{"compound": "cubic F1 In2 La6 N1", "space_group": "Fm-3m", "method": "r2SCAN+rVV10", "optical reflectivity R at 450 nm [%]": 57, "optical reflectivity R at 550 nm [%]": 55, "optical reflectivity R at 633 nm [%]": 63, "optical reflectivity R at 650 nm [%]": 63}
{"compound": "monoclinic At1 In1 Te1", "space_group": "P21/c", "method": "r2SCAN+rVV10", "ΔHf [eV per atom]": -0.44}